formula; symmetry; system; theory; electronic density of states near the Fermi level (within about 0.2 eV) [states/eV per atom]
MoReS3Se; #156; +1.5% biaxial strain in the (0001) plane, other dimensions held; rev-vdW-DF2; 0.475
Co2NiSi3; #164; -; PBE; 0.477